DFT results

compound  space group  case  functional  remark  result
zinc-blende ZnS  F-43m  O migration by the interstitial mechanism, path: the lowest for long-range travel, charge 0  PBEsol  not checked against measurements  barrier height for migration 1.26 eV; pressure derivative of the migration barrier, dE_m/dP 0.1 Å^3; biaxial strain sensitivity of the activation energy for migration, (001) plane, tension positive, signed minimum over orientations -22 meV/%; maximum ∂Em/∂ε_biax over orientations, (001) plane, tensile strain positive 42 meV/%; lowest (signed) strain coefficient of the migration energy among orientations, under uniaxial tension along [110] -11 meV/%; max. dE_m/dε over orientations (uniaxial stress ∥ [110], tensile ε > 0) 26 meV/%
restructured a-Si3N4 with NH2 and NH groups after adsorption of 3.4 HF molecules per nm²  -  reaction HF(g) → HF(surface, split or whole), periodic surface cell, 1.16 nm² in area  r2SCAN+rVV10  not checked against measurements; a rebuilt layer, which a real surface needn't reach; its edge-sharing tetrahedra may be unusually reactive; one patch of a glass that a learned potential made  ΔEr averaged over coverage from 0 to this value -2.17 eV; mean reaction energy between 1.7 nm⁻² and this coverage -1.58 eV